First-principles data

Calculations on Mo3GaC2 in P63/mmc (on the lattice of Cr3GaC2) with PET-OMat-S (machine-learned potential) yield an arithmetic mean of the Voigt and Reuss shear moduli of 150.0 GPa, a VRH-averaged elastic modulus E of 410.7 GPa, an elastic modulus C11 of 650.3 GPa, an elastic modulus C12 of 437.1 GPa, an elastic modulus C13 of 471.1 GPa and an elastic modulus C33 of 652.4 GPa.